Simulation summary

Cd2Mg4Se5Te (P1) | mTASK | harmonic mean of the directional hole effective masses: 0.775 m_e
B2InO6Sr (R-3) | DFT (LDA) | cell volume per atom: 12.0 A^3/atom
Ir7Ga (Fm-3m) | DFT-r2SCAN | cell volume per atom: 14.2 A^3/atom
Au2F8Mg (C2/m), -4.5% biaxial strain in the (001) plane | SevenNet-l3i5+D3(BJ) (machine-learned potential) (remark: without LO-TO splitting) | highest optical phonon frequency at Γ: 642 cm-1
GaMoNbSc (P4mm), -0.5% biaxial strain in the (110) plane | DFT-PBEsol (remark: without LO-TO splitting) | highest optical phonon frequency at Γ: 273 cm-1
Na2NiO2 (P-3m1) | DFT-HSE06 | calculated E_g: 0.00 eV
InAl4N5 (R-3m) | PET-OMat-S+D3(BJ) (machine-learned potential) | ΔH_f: -1.03 eV per atom
Mo2TaTi (C2/m) | DFT-PBEsol | lowest zone-center optical phonon frequency (negative if imaginary): 138.3 cm-1 | e-ph coupling constant: 0.698 | electron mean free path at room temperature: 4.608 nm
ordered In0.4Ga0.4Al0.2N (R3m) | PET-MAD-S 1.6 (machine-learned potential) | ΔH_f: -0.55 eV per atom
HfMg2O4 (C2/m) | DFT-HSE06 | calculated E_g: 5.55 eV
Ba2MnO6Te (Fm-3m), +1.5% biaxial strain in the (001) plane, other dimensions held | DFT-PBEsol (remark: not the ground state) | calculated E_g: 0.00 eV
Cu4Si (I4/m), +2.25% uniaxial strain along [001] | DFT-r2SCAN | lowest zone-center optical phonon frequency (negative if imaginary): 131.3 cm-1
Lu2NbO8P (P-42m) | MACE-MPA-0+D3(BJ) (machine-learned potential) (remark: doubtful: the cell and its end members may not have kept one structure) | E_mix (ref. LuPO4 and LuNbO4, both P4/nbm): 7.822 meV per atom
AgCuScZn (F-43m) | DFT-HSE06 (remark: without LO-TO splitting) | highest optical phonon frequency at Γ: 233 cm-1
AgAuSc (I4mm) | DFT-r2SCAN | cell volume per atom: 18.4 A^3/atom
MoS4V (Pm) | HISS+SOC | calculated E_g: 0.00 eV